We ran r2SCAN on Ca1 Cd2 Li2 Te4 (space group C2/m, #12) and found that its average distance from the Li site to its 10 nearest neighbors is 3.673 Å.